{"formula": "BeGeN2", "sg": "P-4m2", "case": "temperature: 300", "xc": "DFT-HSE06", "HSE06 BTE lattice thermal conductivity κL in the best-conducting direction at room temperature [W/m-K]": 146.91, "directionally averaged lattice thermal conductivity κL of the isotopically pure crystal at room temperature from the HSE06 phonon BTE [W/m-K]": 168.84, "proportion of heat-carrying phonon scattering due to 4-phonon interactions at room temperature (Peierls-Boltzmann equation, HSE06 hybrid functional) [%]": 1.0, "Λ50 at room temperature (phonon BTE, HSE06) [nm]": 143.9, "HSE06 lattice thermal conductivity in the a direction at room temperature from the phonon BTE [W/m-K]": 146.91, "phononic thermal conductivity κph parallel to the crystallographic b axis at room temperature from the BTE at the HSE06 level [W/m-K]": 146.91}
{"formula": "Ba7PbMn6O20", "sg": "Cm", "case": "temperature: 300", "xc": "DFT-HSE06", "remark": "without scattering by spins", "HSE06 BTE lattice thermal conductivity κL in the best-conducting direction at room temperature [W/m-K]": 1.98, "directionally averaged lattice thermal conductivity κL of the isotopically pure crystal at room temperature from the HSE06 phonon BTE [W/m-K]": 1.42, "HSE06 lattice thermal conductivity in the a direction at room temperature from the phonon BTE [W/m-K]": 0.81, "phononic thermal conductivity κph parallel to the crystallographic b axis at room temperature from the BTE at the HSE06 level [W/m-K]": 1.98, "phonon thermal conductivity along c at room temperature from Boltzmann transport calculations with the HSE06 hybrid functional [W/m-K]": 1.47}
{"formula": "MnGe3O8", "sg": "Cmmm, #65", "case": "temperature: 300", "xc": "DFT-HSE06", "remark": "without scattering by spins", "HSE06 BTE lattice thermal conductivity κL in the best-conducting direction at room temperature [W/m-K]": 52.76, "directionally averaged lattice thermal conductivity κL of the isotopically pure crystal at room temperature from the HSE06 phonon BTE [W/m-K]": 42.50, "HSE06 lattice thermal conductivity in the a direction at room temperature from the phonon BTE [W/m-K]": 36.70, "phononic thermal conductivity κph parallel to the crystallographic b axis at room temperature from the BTE at the HSE06 level [W/m-K]": 32.83, "phonon thermal conductivity along c at room temperature from Boltzmann transport calculations with the HSE06 hybrid functional [W/m-K]": 52.76}
{"formula": "Al3ScO6", "sg": "Cm, #8", "case": "temperature: 300, grain: 20", "xc": "DFT-HSE06", "HSE06 BTE lattice thermal conductivity κL in the best-conducting direction at room temperature [W/m-K]": 23.25, "directionally averaged lattice thermal conductivity κL of the isotopically pure crystal at room temperature from the HSE06 phonon BTE [W/m-K]": 17.10, "proportion of heat-carrying phonon scattering due to 4-phonon interactions at room temperature (Peierls-Boltzmann equation, HSE06 hybrid functional) [%]": 4.6, "Λ50 at room temperature (phonon BTE, HSE06) [nm]": 46.8, "HSE06 lattice thermal conductivity in the a direction at room temperature from the phonon BTE [W/m-K]": 11.84, "phononic thermal conductivity κph parallel to the crystallographic b axis at room temperature from the BTE at the HSE06 level [W/m-K]": 23.25}
{"formula": "V2Cu5LiS8", "sg": "P-42m, #111", "case": "temperature: 300", "xc": "DFT-HSE06", "HSE06 BTE lattice thermal conductivity κL in the best-conducting direction at room temperature [W/m-K]": 7.15, "directionally averaged lattice thermal conductivity κL of the isotopically pure crystal at room temperature from the HSE06 phonon BTE [W/m-K]": 5.95, "proportion of heat-carrying phonon scattering due to 4-phonon interactions at room temperature (Peierls-Boltzmann equation, HSE06 hybrid functional) [%]": 16.3, "Λ50 at room temperature (phonon BTE, HSE06) [nm]": 134.0, "HSE06 lattice thermal conductivity in the a direction at room temperature from the phonon BTE [W/m-K]": 7.15, "phononic thermal conductivity κph parallel to the crystallographic b axis at room temperature from the BTE at the HSE06 level [W/m-K]": 7.15}
{"formula": "zinc blende gallium arsenide", "sg": "F-43m, #216", "case": "temperature: 300", "xc": "DFT-HSE06", "HSE06 BTE lattice thermal conductivity κL in the best-conducting direction at room temperature [W/m-K]": 45.07, "directionally averaged lattice thermal conductivity κL of the isotopically pure crystal at room temperature from the HSE06 phonon BTE [W/m-K]": 46.11, "proportion of heat-carrying phonon scattering due to 4-phonon interactions at room temperature (Peierls-Boltzmann equation, HSE06 hybrid functional) [%]": 10.0, "Λ50 at room temperature (phonon BTE, HSE06) [nm]": 214.3, "HSE06 lattice thermal conductivity in the a direction at room temperature from the phonon BTE [W/m-K]": 45.07, "phononic thermal conductivity κph parallel to the crystallographic b axis at room temperature from the BTE at the HSE06 level [W/m-K]": 45.07, "expt.": "thermal conductivity 0.46 W/(cm K), or 46 W/(m K) (300 K)"}
{"formula": "Ca3Cr2O8 (calcium chromate(V))", "sg": "C2/c, #15", "case": "temperature: 300", "xc": "DFT-HSE06", "remark": "without scattering by spins, k-mesh untested", "HSE06 BTE lattice thermal conductivity κL in the best-conducting direction at room temperature [W/m-K]": 2.05, "directionally averaged lattice thermal conductivity κL of the isotopically pure crystal at room temperature from the HSE06 phonon BTE [W/m-K]": 1.80, "HSE06 lattice thermal conductivity in the a direction at room temperature from the phonon BTE [W/m-K]": 1.66, "phononic thermal conductivity κph parallel to the crystallographic b axis at room temperature from the BTE at the HSE06 level [W/m-K]": 1.78, "phonon thermal conductivity along c at room temperature from Boltzmann transport calculations with the HSE06 hybrid functional [W/m-K]": 2.03}
{"formula": "2H-copper scandium oxide", "sg": "P6_3/mmc, #194", "case": "temperature: 300", "xc": "DFT-HSE06", "HSE06 BTE lattice thermal conductivity κL in the best-conducting direction at room temperature [W/m-K]": 49.41, "directionally averaged lattice thermal conductivity κL of the isotopically pure crystal at room temperature from the HSE06 phonon BTE [W/m-K]": 33.39, "proportion of heat-carrying phonon scattering due to 4-phonon interactions at room temperature (Peierls-Boltzmann equation, HSE06 hybrid functional) [%]": 7.9, "Λ50 at room temperature (phonon BTE, HSE06) [nm]": 137.1, "HSE06 lattice thermal conductivity in the a direction at room temperature from the phonon BTE [W/m-K]": 24.03, "phononic thermal conductivity κph parallel to the crystallographic b axis at room temperature from the BTE at the HSE06 level [W/m-K]": 24.03}
{"formula": "AlCrB2O6", "sg": "R-3, #148", "case": "temperature: 300", "xc": "DFT-HSE06", "remark": "without scattering by spins", "HSE06 BTE lattice thermal conductivity κL in the best-conducting direction at room temperature [W/m-K]": 41.87, "directionally averaged lattice thermal conductivity κL of the isotopically pure crystal at room temperature from the HSE06 phonon BTE [W/m-K]": 40.58, "HSE06 lattice thermal conductivity in the a direction at room temperature from the phonon BTE [W/m-K]": 41.87, "phononic thermal conductivity κph parallel to the crystallographic b axis at room temperature from the BTE at the HSE06 level [W/m-K]": 41.87, "phonon thermal conductivity along c at room temperature from Boltzmann transport calculations with the HSE06 hybrid functional [W/m-K]": 35.87}
{"formula": "Te2O5 (ditellurium pentoxide)", "sg": "P2_1, #4", "case": "temperature: 300", "xc": "DFT-HSE06", "HSE06 BTE lattice thermal conductivity κL in the best-conducting direction at room temperature [W/m-K]": 8.13, "directionally averaged lattice thermal conductivity κL of the isotopically pure crystal at room temperature from the HSE06 phonon BTE [W/m-K]": 5.89, "proportion of heat-carrying phonon scattering due to 4-phonon interactions at room temperature (Peierls-Boltzmann equation, HSE06 hybrid functional) [%]": 11.9, "Λ50 at room temperature (phonon BTE, HSE06) [nm]": 36.6, "HSE06 lattice thermal conductivity in the a direction at room temperature from the phonon BTE [W/m-K]": 6.76, "phononic thermal conductivity κph parallel to the crystallographic b axis at room temperature from the BTE at the HSE06 level [W/m-K]": 8.13}
{"formula": "Al6Ni7SrO18", "sg": "P-1, #2", "case": "temperature: 300", "xc": "DFT-HSE06", "remark": "without scattering by spins", "HSE06 BTE lattice thermal conductivity κL in the best-conducting direction at room temperature [W/m-K]": 4.69, "directionally averaged lattice thermal conductivity κL of the isotopically pure crystal at room temperature from the HSE06 phonon BTE [W/m-K]": 3.83, "HSE06 lattice thermal conductivity in the a direction at room temperature from the phonon BTE [W/m-K]": 4.32, "phononic thermal conductivity κph parallel to the crystallographic b axis at room temperature from the BTE at the HSE06 level [W/m-K]": 3.94, "phonon thermal conductivity along c at room temperature from Boltzmann transport calculations with the HSE06 hybrid functional [W/m-K]": 3.47}
{"formula": "ordered CuInTe0.5S1.5", "sg": "C2, #5", "xc": "DFT-HSE06", "HSE06 BTE lattice thermal conductivity κL in the best-conducting direction at room temperature [W/m-K]": 6.52}
{"formula": "K2Ti4O9 (potassium tetratitanate)", "sg": "C2/m, #12", "case": "temperature: 300", "xc": "DFT-HSE06", "HSE06 BTE lattice thermal conductivity κL in the best-conducting direction at room temperature [W/m-K]": 3.79, "directionally averaged lattice thermal conductivity κL of the isotopically pure crystal at room temperature from the HSE06 phonon BTE [W/m-K]": 2.28, "proportion of heat-carrying phonon scattering due to 4-phonon interactions at room temperature (Peierls-Boltzmann equation, HSE06 hybrid functional) [%]": 12.0, "Λ50 at room temperature (phonon BTE, HSE06) [nm]": 3.9, "HSE06 lattice thermal conductivity in the a direction at room temperature from the phonon BTE [W/m-K]": 1.05, "phononic thermal conductivity κph parallel to the crystallographic b axis at room temperature from the BTE at the HSE06 level [W/m-K]": 3.79}
{"formula": "VMg3O4", "sg": "Pm-3m, #221", "case": "temperature: 300", "xc": "DFT-HSE06", "remark": "without scattering by spins", "HSE06 BTE lattice thermal conductivity κL in the best-conducting direction at room temperature [W/m-K]": 44.25, "directionally averaged lattice thermal conductivity κL of the isotopically pure crystal at room temperature from the HSE06 phonon BTE [W/m-K]": 46.23, "HSE06 lattice thermal conductivity in the a direction at room temperature from the phonon BTE [W/m-K]": 44.25, "phononic thermal conductivity κph parallel to the crystallographic b axis at room temperature from the BTE at the HSE06 level [W/m-K]": 44.25, "phonon thermal conductivity along c at room temperature from Boltzmann transport calculations with the HSE06 hybrid functional [W/m-K]": 44.25}
{"formula": "ZnGeN2 (zinc germanium nitride)", "sg": "I-42d, #122", "case": "temperature: 300", "xc": "DFT-HSE06", "HSE06 BTE lattice thermal conductivity κL in the best-conducting direction at room temperature [W/m-K]": 70.62, "directionally averaged lattice thermal conductivity κL of the isotopically pure crystal at room temperature from the HSE06 phonon BTE [W/m-K]": 71.78, "proportion of heat-carrying phonon scattering due to 4-phonon interactions at room temperature (Peierls-Boltzmann equation, HSE06 hybrid functional) [%]": 3.2, "Λ50 at room temperature (phonon BTE, HSE06) [nm]": 310.6, "HSE06 lattice thermal conductivity in the a direction at room temperature from the phonon BTE [W/m-K]": 62.96, "phononic thermal conductivity κph parallel to the crystallographic b axis at room temperature from the BTE at the HSE06 level [W/m-K]": 62.96}
{"formula": "TiGeO4", "sg": "Cmmm, #65", "case": "temperature: 300", "xc": "DFT-HSE06", "HSE06 BTE lattice thermal conductivity κL in the best-conducting direction at room temperature [W/m-K]": 27.27, "directionally averaged lattice thermal conductivity κL of the isotopically pure crystal at room temperature from the HSE06 phonon BTE [W/m-K]": 19.09, "proportion of heat-carrying phonon scattering due to 4-phonon interactions at room temperature (Peierls-Boltzmann equation, HSE06 hybrid functional) [%]": 6.7, "Λ50 at room temperature (phonon BTE, HSE06) [nm]": 25.0, "HSE06 lattice thermal conductivity in the a direction at room temperature from the phonon BTE [W/m-K]": 15.71, "phononic thermal conductivity κph parallel to the crystallographic b axis at room temperature from the BTE at the HSE06 level [W/m-K]": 13.41}